We ran PBEsol on orthorhombic MnCo2Zn3 (space group Cmmm, no. 65) and found that its volume is 12 Å³/atom.